Computed values

## InAl53N54 [R3]
r²SCAN results
volume: 10.5 Å³/atom